DFT results

According to r2SCAN+U, orthorhombic BaLa2NiO5 (No. 71) has a mean Bader charge (Ba) of 1.57 e, a mean Bader charge (La) of 2.05 e, a mean Bader charge (Ni) of 1.24 e and a mean Bader charge (O) of -1.38 e.